First-principles data

According to PBEsol, Rh₃Zr₂Hf in Immm has an average volume per atom of 17 A^3/atom. At the PBEsol level, a neutral hafnium vacancy defect in MnHf₂Ba₃O₉ in P3̄m1 (30-atom cell) shows a mean outward displacement of first-shell atoms from the defect site of 0.144 Å and a largest displacement of a host atom of 0.224 Å.